Computed values

LAK with a full core hole on r²SCAN geometries gives an O atom (of a hydroxyl; neighbours Ga at 1.85 Å (which has 4 O), In at 2.21 Å (5 O); H at 0.967 Å; 0.97 Å from the defect) at interstitial H (charge +1; as a hydroxyl; nearest metals Ga at 2.5 Å, In at 2.7 Å, Zn at 3.0 Å, In at 3.2 Å and Ga at 3.6 Å) in melt-quenched amorphous InGaZnO4 (quench rate 270 K/ps) (remark: such values missed their lab check; a learned potential made the glass) an O K-edge absorption onset shift relative to the same atom without the defect of 2.51 eV and a shift in the center of gravity of the O K-edge absorption relative to the same atom without the defect of 0.97 eV.
PBE0-D3(BJ)//ωB97X-D3(BJ) gives the gas-phase dissociative electron attachment e⁻ + SiH3(NiPr2) → SiH3 + NiPr2⁻ (remark: not checked against measurements) a thermodynamic energy threshold E_thr at 0 K of 2.91 eV.
harmonic transition-state theory on rev-vdW-DF2 predicts that the reaction Ru(cymene)(chd)* + O* → Ru(cyclo[C(C(CH3)2)CHCHC(CH3)CHCH])(chd)* + OH* on Ru(0001) (chd: 1,3-cyclohexadiene, cymene: p-cymene) (remark: this method missed its lab check on barriers; a bond is so stretched that an adsorbate may be little more than its pieces) has a log10 of the backward rate constant in site⁻¹ s⁻¹ at 300 °C and unit coverages of -12.3.
r²SCAN predicts that V(Ta)-mediated In(Ta) diffusion in theta-tantalum nitride (path: the lowest for long-range travel within one plane) (remark: not checked against measurements) has an Em of 4.00 eV.
r²SCAN+rVV10 predicts that single Sb atom on S-deficient freestanding monolayer 1T-SnS2, one S atom removed from the top surface (at the highest point of the minimum-energy path through the sheet) has a height above the mid-plane of the sheet of 0.92 angstrom, a net Bader charge of Sb of 0.15 e, a site-projected moment of Sb (Hirshfeld scheme) of 0.14 μB, a total magnetisation of 1 μB, a minimum Sb–S separation of 2.52 angstrom and a minimum Sb–Sn separation of 2.79 angstrom.
HSE06 on r²SCAN geometries gives a Ga atom (bonded to 5 O; 3.16 Å from the defect) at interstitial H (charge -1; as a hydroxyl; nearest metals Ga at 2.4 Å, Zn at 2.5 Å, Zn at 2.6 Å, Zn at 2.7 Å and Ga at 2.9 Å) in amorphous InGaZnO_x (In/Ga/Zn molar ratio 1/3/6) (remark: such values missed their lab check; a learned potential made the glass; metals trap two of the electrons, and in HSE06 such forms are almost never as stable as charge +1; includes a lasting rearrangement of the glass) a C_Q(⁷¹Ga) of 17.6 MHz.
ωB97M(2)//PBE0-D3(BJ) gives the gas-phase reaction Sc(guan)3 → Sc(guan)2 + guan (guan: N,N'-diisopropyl-2-dimethylamidoguanidinato) (remark: not checked against measurements; the functionals disagree widely) a bond dissociation enthalpy at 298 K of 482.1 kJ mol⁻¹.
r²SCAN ΔSCF predicts that a random atom in amorphous In-Ga-Zn oxide (In:Ga:Zn = 2:1:2) (defect-free) (remark: not checked against measurements; a learned potential made the glass) has a ΔBE(In 3d) relative to the In mean in the defect-free film (max of 8 sites) of 0.21 eV, an In 3d binding energy shift scatter (1σ, 8 sites) of 0.22 eV, a site-averaged O 1s CLS (32 sites, site BE minus mean O BE in the defect-free film) of -0.09 eV, a XPS binding-energy shift of O 1s from the oxygen average in the defect-free film (lowest value among 32 sites) of -0.70 eV, a ΔBE(O 1s) relative to the O mean in the defect-free film (max of 32 sites) of 0.52 eV and an O 1s binding energy shift scatter (1σ, 32 sites) of 0.32 eV.
ωB97X-D3(BJ) predicts that gaseous ReCl3 (name: rhenium trichloride) has a Hirshfeld charge on Re of 0.47 e, a Hirshfeld q_min(Cl) of -0.16 e, a highest net charge on an individual chlorine atom from Hirshfeld population analysis of -0.15 e, an unpaired spin population on rhenium from Hirshfeld analysis of 3.36, a minimum stockholder (Hirshfeld) spin population at an individual Cl atom of 0.17 and a maximum Hirshfeld spin population ρs(Cl) of 0.23.
PBE0-D3(BJ)//ωB97X-D3(BJ) gives gaseous Mo(CO)5(PF3) (name: pentacarbonyl(trifluorophosphine)molybdenum) (remark: not checked against measurements) a VIE of 8.79 eV, an adiabatic ionisation potential (AIP) of 8.44 eV, a vertical electron affinity of 0.39 eV, an electron affinity E(optimized neutral) − E(optimized anion) of 0.78 eV and a vertical detachment energy of the anion of 1.97 eV.
PBEsol on r²SCAN geometries gives slip by 1/3[11-20] on (0001) in ZrB2 [P6/mmm] (between atomic planes 1.78 Å apart) (remark: not checked against measurements) an unstable SFE with both in-plane and out-of-plane relaxation of 3123 mJ/m².
PBEsol + dilute-defect thermodynamics gives an aluminum antisite on the lithium site (Al(Li)) in intermetallic Al3Li [#221] (remark: not checked against measurements) an apparent defect formation energy at 300 °C, stoichiometric composition of 0.25 eV, an apparent activation energy of defect formation at 300 °C for a 0.2 at.% Al excess of 0.19 eV and an apparent activation energy of defect formation at 300 °C for a 0.2 at.% Li excess of 0.31 eV.
HSE06 on r²SCAN geometries gives an In atom (bonded to 6 O at 2.11 to 2.37 Å) in amorphous In-Ga-Zn oxide (In:Ga:Zn = 1:3:2) (defect-free, quenched sample 4) (remark: such values missed their lab check, which had only other elements; a learned potential made the glass) a QCC C_Q for In-115 of -254 MHz.
rev-vdW-DF2 predicts that the band of the bend of OH bonded to Si (mixed with the motion of the slab's own bonds; Si-O stretch of OH bonded to Si; the 3rd highest in wavenumber of 4 such; one mode per cell) at the reacting site before the step O-H* + Hf(NEtMe)4 → O-Hf(NEtMe)3* + HNEtMe on SiO2 (amorphous, surface OH: 4.1 nm⁻²) (slab model with a cell area of 1.5 nm²) (remark: such values missed their lab check in r2SCAN+rVV10; one small patch, and a learned potential made the glass; less sure, as it couples to atoms that were held) has a vibrational frequency in the harmonic approximation of 851 cm^-1.
rev-vdW-DF2 predicts that Cu in place of one Ir atom 0.3 Å below the Al/Ir-terminated IrAl(110) surface has a Cu z-coordinate relative to the top atoms of the clean slab (positive towards vacuum) of -0.19 angstrom, a displacement Δr of Cu from its nominal lattice site of 0.07 angstrom, a d_min(Cu–Al) of 2.55 angstrom, a d_min(Cu–Ir) of 2.91 angstrom, a net Bader charge of Cu of -0.48 e and a maximal displacement magnitude among host atoms of 0.10 angstrom.
HSE06-D3(BJ)//r²SCAN+rVV10 gives the reaction O-H* + HfCp(NMe2)3 → O-Hf(C5H5)(NMe2)2* + HNMe2 (HfCp(NMe2)3 = (cyclopentadienyl)tris(dimethylamido)hafnium) on amorphous HfO2 with 6.7 OH per 100 Å² of surface (1.19 nm² periodic slab model) (remark: not checked against measurements; one patch of a glass that a learned potential made) a ΔE, separated reactants → adsorbed products of -2.47 eV, a ΔE, separated reactants → separated products of -1.87 eV, an overall energy change from isolated reactants to isolated products (with annealing of the surface) of -2.09 eV and a desorption energy of the gaseous by-product of 0.60 eV.
ωB97X-D3(BJ) predicts that gaseous AuMe3⁻ (doublet, anion of: trimethylgold) has a Hirshfeld charge on Au of 0.14 e, a Hirshfeld charge q of the least positively charged methyl ligand of -0.42 e, a q_max (Hirshfeld, single CH3 ligand) of -0.29 e, an unpaired spin population on gold from Hirshfeld analysis of 0.47, a minimum Hirshfeld spin population on a single methyl ligand of 0.06 and a Hirshfeld spin pop. per CH3 ligand (max) of 0.42.
r²SCAN with semicore states gives an O atom (bonded to 2 Ga and 1 Zn at 1.86 to 2.07 Å) in amorphous InGaZnO_x (In/Ga/Zn molar ratio 4/2/3) (undefected host, quenched structure no. 2) (remark: such values missed their lab check; a learned potential made the glass; the sign means little, as η is near 1) a ¹⁷O quadrupolar coupling constant C_Q of 4.70 MHz.
r²SCAN+rVV10//rev-vdW-DF2 gives NH2NH adsorbed on Rh(111) precovered with 4.0 Cl per nm² (1.01 nm² cell) (remark: the same calculation in rev-vdW-DF2 missed its lab check on clean surfaces; the slab's lower magnetic state isn't used) a formation energy relative to NH3(g) and H2(g) of 0.62 eV and a shift in adsorption energy vs. the clean surface (positive if weaker) of 0.20 eV.
optB88-vdW//rev-vdW-DF2 gives the loss of one H atom from adsorbed CH3CHCH to the Ir(111) surface, leaving CH3CCH* and H* (remark: not checked against measurements) a reaction energy at infinite separation of the adsorbed species of -0.39 eV.
ωB97M-V//ωB97X-D3(BJ) gives gas-phase H2 oxidative addition to the (acac)Rh fragment giving (acac)RhH2 (acac: acetylacetonate) (remark: this method missed its lab check on activation energies; a ground state's spin is unsure) a TS enthalpy at 298 K vs. separated reactants (triplet path, step 2 of 2) of -17.2 kJ mol⁻¹.
scalar-relativistic Hartree-Fock predicts that the neon–phosphorus neutral-atom pair in isolation (lowest-energy state found, with respect to the isolated atoms) (remark: not checked against measurements) has an interatomic potential at 2.4 Å of 0.592 eV, an interatomic potential at 2.6 Å of 0.320 eV, an interatomic potential at 2.8 Å of 0.172 eV and an interatomic potential at 3 Å of 0.091 eV.
dielectric-dependent range-separated hybrid r²SCAN predicts that free-standing GaS monolayer with Cu at the Ga site has a highest thermodynamically stable charge state of 1 e and a lowest thermodynamically stable charge state of -2 e.
HSE predicts that an oxygen monovacancy (V(O)) in corundum (alumina) (charge -1, spin 1/2, about C1 symmetry, nucleus: O with 4 Al at 1.84 to 2.04 Å, 2.04 Å from the atom with the most spin) (remark: this charge is never the stable one) has an isotropic ¹⁷O hyperfine constant A_iso of -50.7 MHz, a ¹⁷O dipolar hyperfine coupling T (A∥ = a_iso + 2T) of -5.66 MHz, an eQV_zz/h at the ¹⁷O nucleus of 2.72 MHz, a quadrupole asymmetry parameter of 0.51, a Voronoi spin population of the atom of 0.047 electrons and a s contribution to the site's PAW-sphere spin magnetisation of 0.005 electrons.
B3LYP-D4/C-PCM with no outer waters gives aqueous [Ni(HSO4)(H2O)5]⁺ (octahedral, triplet, ligand bound by 1 sulfuryl O, protonated at sulfuryl O; ligand, in any protonation state: sulfate) a bond length from Ni to the ligand's sulfuryl O of 2.091 Å, a shortest Ni–Ow bond distance of 2.071 angstrom and a greatest nickel–oxygen bond length to an aqua ligand of 2.124 angstrom.
ωB97M-V//r²SCAN+rVV10 predicts that the reaction [C6H6N]* + Ru(tmm)(CO)3 → [C6H6N]Ru(tmm)(CO)2* + CO (Ru(tmm)(CO)3 = tricarbonyl(trimethylenemethane)ruthenium) at a full inhibitor layer of aniline (bound by aniline + OH* → C6H6N* + H2O; 3.9 per nm²) on amorphous Ta2O5 with 4.7 OH per 100 Å² of surface (1.27 nm² periodic slab model) (remark: not checked against measurements; one patch of a glass that a learned potential made; the slab has a lower form) has a ΔETS (vs. separated reactants) of 1.45 eV, a barrier height measured from the adsorbed state of 2.08 eV, a ΔE, separated reactants → adsorbed products of 1.43 eV and a ΔE, separated reactants → separated products of 1.43 eV.
optB88-vdW//rev-vdW-DF2 gives ring-C6 adsorbed on Si-terminated NiSi2(111) (ring-C6: a ring of bare carbon atoms) (remark: the same calculation in rev-vdW-DF2 missed its lab check; the surface itself rearranges) a formation energy relative to CH4(g) and H2(g) of 13.63 eV.
r²SCAN predicts that a Ga atom (with a share of the trapped electrons; neighbours O at 1.88, 1.89 and 1.96 Å; nearest metal Zn at 2.46 Å; 2.29 Å from the defect) at interstitial H (charge -1; as a hydroxyl; nearest metals Ga at 2.3 Å, Zn at 2.3 Å, Zn at 2.4 Å, Zn at 2.6 Å and Zn at 2.7 Å) in amorphous Ga-Zn-O with Ga:Zn = 1:2 (remark: such values missed their lab check; a learned potential made the glass; metals trap two of the electrons, and in HSE06 such forms are almost never as stable as charge +1; includes a lasting rearrangement of the glass) has a C_Q(⁷¹Ga) of -20.5 MHz and a η (EFG) of 0.85.
RPBE//rev-vdW-DF2 gives SiBrCl3* → SiCl3* + Br* on the Si-terminated C54-TiSi2(111) surface an energy of the activated complex relative to the reactant in the gas phase of 0.94 eV.
transition-state theory on optB88-vdW//r²SCAN+rVV10 gives (dimethylamino)trimethylsilane adsorbed on amorphous WO3, OH coverage 4.1 nm⁻² (native WOx model) (1.46 nm² periodic slab model) (remark: not checked against measurements; one patch of a glass that a learned potential made) an Arrhenius E_des for intact molecular desorption at 250 °C of 0.85 eV, a 150 °C rate constant for desorption as the intact molecule, as log10(k/s⁻¹) of 9.4, a 250 °C rate constant for desorption as the intact molecule, as log10(k/s⁻¹) of 11.4 and a 350 °C rate constant for desorption as the intact molecule, as log10(k/s⁻¹) of 12.7.
LAK + Boltzmann transport with a constant mean free path gives potassium copper telluride (K2Cu5Te5) [#63] (r2SCAN-relaxed structure, a < b < c) (remark: not checked against measurements; without dispersion, so weakly bound layers or chains may lie too far apart) a transverse Lorentz-force magnetoresistance Δρ/ρ (mean over three axes, B × MFP = 100 T nm) of 2.3 %, a transverse Lorentz-force magnetoresistance Δρ/ρ (mean over three axes, B × MFP = 1000 T nm) of 46 %, a relative resistivity change from orbital motion in a longitudinal magnetic field, averaged over three axes at Bℓ = 100 T nm of 1.2 % and a relative resistivity change from orbital motion in a longitudinal magnetic field, averaged over three axes at Bℓ = 1000 T nm of 7.3 %.
ωB97M-V/SMD//B3LYP-D4 with 12 explicit outer waters gives [WO(C6H4O2)(C6H5O2)(OH)] in aqueous solution (octahedral, singlet, ligand bound by 3 phenolic O and 1 phenolic OH, protonated at coordinated phenolic O; ligand, in any protonation state: catecholate) a net IAO charge on the outer-sphere waters of 0.20 e.